Simulation summary

- orthorhombic titanium disilicide (space group Immm), (010)-oriented surface, 11.9 Å thick film: DFT-r2SCAN N(E_F) 0.378 states/eV per atom
- trigonal HfSeTe (space group P3m1), 2D slab, layer count 5: PBE+D3(BJ) N(E_F) 0.240 states/eV per atom
- 1T-TiSSe (space group P3m1), 2D slab, 1 layer thick: DFT-PBEsol N(E_F) 0.281 states/eV per atom
- FeB-type titanium monosilicide, (010)-oriented surface, 5.4 Å thick film: DFT (LDA) N(E_F) 0.561 states/eV per atom
- rock salt aluminum arsenide: rSCAN N(E_F) 0.361 states/eV per atom, average electron speed at the Fermi level 7.315 10⁵ m/s
- bcc indium, (111)-oriented surface, 6.6 Å thick film: DFT (LDA) (remark: doubtful) N(E_F) 0.539 states/eV per atom
- fluorite-type cobalt disilicide (space group Fm-3m), (111)-oriented surface, 9.3 Å thick film: DFT-PBE N(E_F) 0.703 states/eV per atom
- orthorhombic BaSnGe2 (space group Cmcm), (001)-oriented surface, 10.4 Å thick film: WC N(E_F) 0.189 states/eV per atom